r²SCAN+rVV10 gives CuAl(001) on top of Cu2CdGeTe4(001) a shortest distance across the interface of 2.37 Å and an interfacial dipole of -0.150 eV.
r²SCAN+rVV10 gives Ag(111) on top of CaO(100) a shortest distance across the interface of 2.61 Å and an interfacial dipole of 1.66 eV.
r²SCAN+rVV10 predicts that NbIr3(111) on top of AlPO4(0001) has a shortest distance across the interface of 2.12 Å.
r²SCAN+rVV10 gives Ag(111) on top of KNO3(11-20) a shortest distance across the interface of 2.68 Å and an interfacial dipole of 0.789 eV.
r²SCAN+rVV10 gives PtTe2(0001) on top of Pb3O4(110) a shortest distance across the interface of 3.11 Å and an interfacial dipole of 0.203 eV.
r²SCAN+rVV10 gives Nb2AlC(0001) on top of Ge4As2Te7(0001) a shortest distance across the interface of 2.71 Å and an interfacial dipole of 0.303 eV.
r²SCAN+rVV10 predicts that TaO2(100) on top of LaBO3(100), coincidence cell 3 has a shortest distance across the interface of 2.06 Å and an interfacial dipole of 2.29 eV.
r²SCAN+rVV10 predicts that Fm-3m Ag(100) on Pnma CaSc2O4(001) has a shortest distance across the interface of 2.20 Å and an interfacial dipole of 0.845 eV.
r²SCAN+rVV10 predicts that LaPt2(100) on top of CaZrO3(010), coincidence cell 2 has a shortest distance across the interface of 2.41 Å and an interfacial dipole of 0.546 eV.
r²SCAN+rVV10 predicts that Ni2Ge(001) on top of BaO(100) has a shortest distance across the interface of 1.89 Å and an interfacial dipole of 3.10 eV.
r²SCAN+rVV10 gives cubic TaN(100) on top of ScAuSn(110) a shortest distance across the interface of 2.29 Å and an interfacial dipole of -1.38 eV.
r²SCAN+rVV10 gives Pnma NiSi(001) on Fm-3m CaO(100) a shortest distance across the interface of 1.82 Å and an interfacial dipole of 3.83 eV.
r²SCAN+rVV10 predicts that Pnnm NiSb2(010) on P-3m1 HfS2(0001) has a shortest distance across the interface of 3.03 Å and an interfacial dipole of -0.536 eV.
r²SCAN+rVV10 predicts that Ag(111) on top of ScAl3N4(010) [wurtzite (11-20)] has a shortest distance across the interface of 2.25 Å and an interfacial dipole of 0.961 eV.
r²SCAN+rVV10 gives P63/mmc Ti2AlC(0001) on Fm-3m NaI(100) a shortest distance across the interface of 2.81 Å and an interfacial dipole of 2.93 eV.
r²SCAN+rVV10 gives ZnTe(110) on top of trigonal SiO2(10-10), coincidence cell 3 a shortest distance across the interface of 1.87 Å.
r²SCAN+rVV10 predicts that PtTe2(0001) on top of LaAsTe(100) has a shortest distance across the interface of 3.27 Å and an interfacial dipole of 1.91 eV.
r²SCAN+rVV10 predicts that LaSe(100) on top of HgCdTe2(001) [zincblende (100)] has a shortest distance across the interface of 3.12 Å and an interfacial dipole of -1.51 eV.
r²SCAN+rVV10 gives Cu3Sn(001) on top of ThCl4(101) a shortest distance across the interface of 2.46 Å and an interfacial dipole of -0.643 eV.
r²SCAN+rVV10 predicts that ZrAl3(001) on top of NaHoS2(10-14) has a shortest distance across the interface of 2.60 Å and an interfacial dipole of 0.583 eV.
r²SCAN+rVV10 gives Pd2Si(11-21) on top of ZnTe(110) a shortest distance across the interface of 2.52 Å and an interfacial dipole of 0.518 eV.
r²SCAN+rVV10 predicts that NiGe(101) on top of Sr4P2O(110) has a shortest distance across the interface of 2.44 Å and an interfacial dipole of 2.97 eV.
r²SCAN+rVV10 predicts that Fm-3m Al(111) on I4/mmm Li2CN2(101), fit 2 has a shortest distance across the interface of 2.07 Å and an interfacial dipole of 1.86 eV.
r²SCAN+rVV10 gives Nb3Ge(110) on top of polar orthorhombic ZrO2(110), coincidence cell 2 a shortest distance across the interface of 2.11 Å and an interfacial dipole of 1.03 eV.
r²SCAN+rVV10 gives Ni3Sn4(100) on top of MgSiAs2(110) a shortest distance across the interface of 2.30 Å and an interfacial dipole of -0.464 eV.
r²SCAN+rVV10 predicts that Ta2Si(112) on top of cubic CdSe(111)A has a shortest distance across the interface of 2.51 Å and an interfacial dipole of -0.316 eV.
r²SCAN+rVV10 predicts that I4/mmm Mn2Au(001) on P213 RuGe(100) has a shortest distance across the interface of 2.52 Å and an interfacial dipole of -0.725 eV.
r²SCAN+rVV10 gives Pnma Cd2GeAs4(001) on Pnma Sr3GeO(010) a shortest distance across the interface of 2.18 Å and an interfacial dipole of 2.10 eV.
r²SCAN+rVV10 predicts that Fm-3m Al(111) on C2/m Y2Si2O7(010), fit 3 has a shortest distance across the interface of 1.81 Å and an interfacial dipole of 2.12 eV.
r²SCAN+rVV10 predicts that Rh(100) on top of Ba3GeO(010) has a shortest distance across the interface of 2.14 Å and an interfacial dipole of 2.77 eV.
r²SCAN+rVV10 gives In(110) on top of MgTiO3(01-12), coincidence cell 3 a shortest distance across the interface of 2.23 Å and an interfacial dipole of 0.553 eV.
r²SCAN+rVV10 gives ZnGa2Se4(100) on top of cubic C(100) a shortest distance across the interface of 2.01 Å.